Simulation summary

## Sn3Rh2MgCa2 [Cm]
DFT (r2SCAN) results
unscreened free-electron (Drude) plasma energy: 3.77 eV
lowest bare plasma energy over all polarisations: 3.09 eV
position of the lowest plasmon resonance: 13.44 eV
solar absorptivity of the opaque material: 44 %
luminous transmittance of a 10 nm thick film: 34 %
spectral width of the hyperbolic regime: 0.00 eV

## schreibersite (Fe3P)
DFT (r2SCAN) results
mean net atomic charge of Fe from Bader analysis: 0.32 e
mean net atomic charge of P from Bader analysis: -0.97 e

## ZnPt6Fe5 [C2/m]
DFT (r2SCAN) results
unscreened plasma frequency: 5.29 eV
rms Fermi velocity ⟨v_F²⟩^(1/2): 6.16 ×10⁵ m/s
interconnect figure of merit ρλ: 14.3 ×10⁻¹⁶ Ω m²
smallest principal plasma frequency: 4.92 eV
maximum plasma frequency: 5.48 eV
resistivity–mean free path product along the best axis: 12.4 ×10⁻¹⁶ Ω m²

## OsLiRbBr6 [P312]
r2SCAN+rVV10 results
NN Os–Br separation: 2.49 angstrom
NN Li–Br separation: 2.66 angstrom
NN Rb–Br separation: 3.38 angstrom

## K3TmP2O8 [P2_1/m]
DFT (r2SCAN) results
modulus of rigidity (G): 37.8 GPa
Young's modulus: 94.3 GPa
negative ratio of transverse to axial strain: 0.25
D_calc: 4.14 g/cm3
bulk modulus: 59.8 GPa
universal elastic anisotropy index: 0.47

## Bi5Ga2In5 [C2/m]
r2SCAN+rVV10 results
DOS at the Fermi level: 0.42 per eV per atom

## VZrKO5 [C2/c]
DFT (r2SCAN) results
3p-projected electron count per K site in the occupied bands: 6.0
occupied K 3p band center relative to the valence band maximum: -11.14 eV
4d-projected electron count per Zr site in the occupied bands: 1.7
occupied Zr 4d band center relative to the valence band maximum: -2.97 eV
3d-projected electron count per V site in the occupied bands: 2.9
occupied V 3d band center relative to the valence band maximum: -3.67 eV

## Rh4PtZn5 [P4/mmm]
DFT (r2SCAN) results
spectral width of the hyperbolic regime: 0.00 eV
interband ε2 averaged over 800–2500 nm: 21

## Y2N [P-3m1]
r2SCAN+rVV10 results
remark: metallic, and in good metals electrons carry most of the heat
Pugh ratio (K/G): 2.01
compressional wave velocity: 5.26 km s⁻¹
transverse sound velocity: 2.88 km s⁻¹
average sound velocity: 3.21 km s⁻¹
Debye temperature TD: 346 K
κL,min: 0.81 W m⁻¹ K⁻¹

## MgIn2CrF6 [I4/mmm]
r2SCAN+U results
formation energy: -2.62 eV per atom

## ZrBaGe2O7 [C2]
DFT (r2SCAN) results
5p-projected electron count per Ba site in the occupied bands: 5.9
occupied Ba 5p band center relative to the valence band maximum: -9.75 eV
4d-projected electron count per Zr site in the occupied bands: 1.7
occupied Zr 4d band center relative to the valence band maximum: -2.88 eV
4s-projected electron count per Ge site in the occupied bands: 0.5
occupied Ge 4s band center relative to the valence band maximum: -6.88 eV

## CuMgSc4 [P4/mmm]
DFT (r2SCAN) results
ρ × λ (worst axis): 27.1 ×10⁻¹⁶ Ω m²
transport spin polarisation: -34 %